NbMoF₈ (Cmmm, no. 65), temperature: 300 | Boltzmann equation in r2SCAN+U+rVV10 | frequency-normalised mean phonon broadening at 300 K in r2SCAN+U with van der Waals interactions: 4.0 % | wave-like tunneling fraction of the lattice thermal conductivity at 300 K from the Boltzmann transport equation with r2SCAN+U: 15.49 %